Computed values

With HSE06, we obtain for La on Hg's site in AgCuHgSiS4 (I-4) a (1+/0) thermodynamic transition level above the valence band edge of 1.45 eV and a (1+/0) thermodynamic transition level below the conduction band edge of 0.01 eV.